1. Ir2MoRh [Ama2, orthorhombic]: r2SCAN electron occupation of the 4d subshell per molybdenum atom 5.1, band center ε_4d − EF of occupied Mo states -3.65 eV, electron occupation of the 4d subshell per rhodium atom 8.2, band center ε_4d − EF of occupied Rh states -3.55 eV, electron occupation of the 5d subshell per iridium atom 7.8, band center ε_5d − EF of occupied Ir states -4.02 eV
2. HfInRh2 [I4/mmm, tetragonal]: r2SCAN electron occupation of the 5p subshell per indium atom 2.3, band center ε_5p − EF of occupied In states -3.70 eV
3. CsCu2RbSe4Zr [P2, monoclinic]: r²SCAN+rVV10 electron occupation of the 4d subshell per zirconium atom 3.0, electron occupation of the 4p subshell per selenium atom 4.8, occupied Se 4p band center relative to the valence band maximum -2.48 eV
4. CuPbSm [P6_3/mmc, hexagonal]: r2SCAN electron occupation of the 6p subshell per lead atom 3.3, band center ε_6p − EF of occupied Pb states -2.38 eV
5. Ga3La2Ni2Sn [Cmmm, orthorhombic]: r2SCAN electron occupation of the 4s subshell per gallium atom 1.1, band center ε_4s − EF of occupied Ga states -6.30 eV, electron occupation of the 4p subshell per gallium atom 2.2, band center ε_4p − EF of occupied Ga states -2.32 eV, electron occupation of the 5s subshell per tin atom 1.3, band center ε_5s − EF of occupied Sn states -7.93 eV
6. Rb2PdI2Cl4 [I4/mmm]: r²SCAN+rVV10 electron occupation of the 3p subshell per chlorine atom 5.5, occupied Cl 3p band center relative to the valence band maximum -2.44 eV
7. Fe2AsSe3 [Pm]: r2SCAN electron occupation of the 3d subshell per iron atom 6.9, band center ε_3d − EF of occupied Fe states -1.78 eV, electron occupation of the 4s subshell per arsenic atom 1.7, band center ε_4s − EF of occupied As states -11.11 eV, electron occupation of the 4p subshell per arsenic atom 3.4, band center ε_4p − EF of occupied As states -3.65 eV
8. Al8Y3Zr [R3m, rhombohedral]: r2SCAN electron occupation of the 4d subshell per yttrium atom 2.2, band center ε_4d − EF of occupied Y states -1.87 eV, electron occupation of the 4d subshell per zirconium atom 3.1, band center ε_4d − EF of occupied Zr states -1.51 eV, electron occupation of the 3p subshell per aluminum atom 2.3, band center ε_3p − EF of occupied Al states -3.19 eV
9. BiNi5Si [P4/mmm, tetragonal]: r2SCAN electron occupation of the 6p subshell per bismuth atom 3.6, band center ε_6p − EF of occupied Bi states -5.03 eV
10. Sr(VO)2(AsO4)2 [P212121]: r²SCAN+U electron occupation of the 2p subshell per oxygen atom 4.9, occupied O 2p band center relative to the valence band maximum -3.61 eV
11. C8H10Br2MnN4O2 [C2/c, monoclinic]: r²SCAN+rVV10 electron occupation of the 2p subshell per nitrogen atom 3.2, occupied N 2p band center relative to the valence band maximum -5.23 eV, electron occupation of the 1s subshell per hydrogen atom 0.5, occupied H 1s band center relative to the valence band maximum -7.02 eV, electron occupation of the 4p subshell per bromine atom 5.6, occupied Br 4p band center relative to the valence band maximum -1.96 eV
12. AgO12P3V2 [R-3c, rhombohedral]: r²SCAN+U electron occupation of the 4d subshell per silver atom 9.9, occupied Ag 4d band center relative to the valence band maximum -0.99 eV, electron occupation of the 3d subshell per vanadium atom 2.9, occupied V 3d band center relative to the valence band maximum -3.72 eV, electron occupation of the 3p subshell per phosphorus atom 1.0, occupied P 3p band center relative to the valence band maximum -6.17 eV
13. CuPdSr3 [P2_1/m, monoclinic]: r2SCAN electron occupation of the 4d subshell per palladium atom 9.7, band center ε_4d − EF of occupied Pd states -2.87 eV, electron occupation of the 3d subshell per copper atom 9.9, band center ε_3d − EF of occupied Cu states -2.79 eV
14. Co2TiZn [Fm-3m, cubic]: r2SCAN electron occupation of the 3d subshell per titanium atom 3.1, band center ε_3d − EF of occupied Ti states -1.93 eV, electron occupation of the 3d subshell per cobalt atom 7.9, band center ε_3d − EF of occupied Co states -1.76 eV, electron occupation of the 3d subshell per zinc atom 9.9, band center ε_3d − EF of occupied Zn states -6.93 eV
15. C4H6N4O [P2_1/c, monoclinic]: r²SCAN+rVV10 electron occupation of the 2p subshell per carbon atom 2.2, occupied C 2p band center relative to the valence band maximum -6.01 eV, electron occupation of the 1s subshell per hydrogen atom 0.5, occupied H 1s band center relative to the valence band maximum -7.52 eV, electron occupation of the 2p subshell per oxygen atom 4.7, occupied O 2p band center relative to the valence band maximum -3.40 eV
16. Pt3RhSc3 [R-3, rhombohedral]: r2SCAN electron occupation of the 3d subshell per scandium atom 1.8, band center ε_3d − EF of occupied Sc states -2.91 eV, electron occupation of the 4d subshell per rhodium atom 8.5, band center ε_4d − EF of occupied Rh states -2.36 eV, electron occupation of the 5d subshell per platinum atom 9.0, band center ε_5d − EF of occupied Pt states -3.57 eV